Computed values

formula & symmetry & case & theory & maximum first-shell bond length around carbon [angstrom] & ε_⊥ (normal to the (001) plane) [%] \\
\hline
monoclinic SnCO4 & Cc & (001) in-plane biaxial strain of +1% & PBEsol & 1.438 & -0.481 \\
monoclinic Hf5NbC6 & C2/m & (001) in-plane biaxial strain of -2% & r2SCAN & 2.308 & 0.986 \\